crystal, symmetry, functional, result
Co1 K4 Mo4 O15, "P-1, #2", r2SCAN+U, electron density-of-states effective mass 11 m_e; effective density of states for electrons at T = 300 K 9e+20 cm^-3; energy separation to the next conduction band of the same spin 0.08 eV; m_h* (DOS) 14 m_e; VB effective density of states at 300 K 1.3e+21 cm^-3; ΔE to next VB (same spin) 0.04 eV
Bi2 Mn1 Na1 O6, "R3, #146", r2SCAN+U, VB effective density of states at 300 K 5.4e+20 cm^-3; ΔE to next VB (same spin) 0.32 eV; separation of the valence-band edges of the two spin channels 0.10 eV
C14H20N2O4, "C2/c, #15", r2SCAN+rVV10, electron density-of-states effective mass 5.8 m_e; effective density of states for electrons at T = 300 K 3.5e+20 cm^-3; energy distance from the lowest conduction band to the next 0.00 eV; effective mass (holes) 15 m_e; m_h* (DOS) 13 m_e; VB effective density of states at 300 K 1.1e+21 cm^-3
F2 Mn1 Sr2 Te2, "P-4m2, #115", r²SCAN, m* of holes parallel to the (001) plane 0.63 m_e
B4 H16 Na1 Y1, "C222_1, #20", r²SCAN, electron density-of-states effective mass 2.4 m_e; effective density of states for electrons at T = 300 K 9.5e+19 cm^-3; energy distance from the lowest conduction band to the next 0.00 eV; effective mass (holes) 6.1 m_e; m_h* (DOS) 14 m_e; VB effective density of states at 300 K 1.3e+21 cm^-3
Ru1 Si2 Y5, "Pbam, #55", r²SCAN, density of electronic states at ε_F 0.71 per eV per atom
C2 O6 Pt1 Yb1, "P-1, #2", r²SCAN, 5d-projected local density of states at the Fermi level per eV per ytterbium atom 0.028; 4f-projected local density of states at the Fermi level per eV per ytterbium atom 3.31; 5d-projected local density of states at the Fermi level per eV per platinum atom 0.78; 2p-projected local density of states at the Fermi level per eV per carbon atom 0.069; 2p-projected local density of states at the Fermi level per eV per oxygen atom 0.068
Mn2 O12 P3, "R-3, #148", r2SCAN+U, formation energy -2.07 eV per atom
Cl5 Gd1 Ra1, "C2/c, #15", r2SCAN+rVV10, magnetisation μ_0M 0.44 T
Bi2 Fe1 Hf2 Ni1, "I-42d, #122", r²SCAN, occupation n_5d per Hf atom 3.1; occupied Hf 5d band center relative to the valence band maximum -2.13 eV; occupation n_3d per Fe atom 7.2; occupied Fe 3d band center relative to the valence band maximum -0.90 eV; occupation n_3d per Ni atom 8.9; occupied Ni 3d band center relative to the valence band maximum -2.25 eV
CaTiIr2Al, I-4m2, r²SCAN, plasma energy ħω_p 3.41 eV; root mean square (RMS) electron velocity on the Fermi surface 3.94 ×10⁵ m/s; ρ·λ 17.9 ×10⁻¹⁶ Ω m²; plasma frequency along the direction where it is lowest 3.35 eV; maximum plasma frequency 3.53 eV; electrical resistivity times electron mean free path (ρ·λ) for transport along the best axis 15.6 ×10⁻¹⁶ Ω m²
Ag1 N1 O5 Te1, "Pbcn, #60", r²SCAN, elastic stiffness constant C11 69.5 GPa; elastic stiffness constant C12 38.6 GPa; elastic stiffness constant C13 42.3 GPa; elastic stiffness constant C22 54.5 GPa; elastic stiffness constant C23 35.8 GPa; elastic stiffness constant C33 133 GPa
Ir2 Sc2 Zr1, "P-3m1, #164", r²SCAN, average volume per atom 19.9 Å³ per atom
K2 O12 Pt1 U3, "R-3m, #166", r²SCAN, electron density-of-states effective mass 12 m_e; effective density of states for electrons at T = 300 K 1e+21 cm^-3; energy distance from the lowest conduction band to the next 0.01 eV; effective mass (holes) 1.6 m_e; m_h* (DOS) 1.6 m_e; VB effective density of states at 300 K 4.9e+19 cm^-3
Al3 Ga1 Sr3, "C2/m, #12", r²SCAN, R at λ = 450 nm 49 %; R at λ = 550 nm 50 %; R at λ = 633 nm 50 %; R at λ = 650 nm 50 %
F1 La4 P3, "Cmmm, #65", r2SCAN+rVV10, bulk modulus B 71 GPa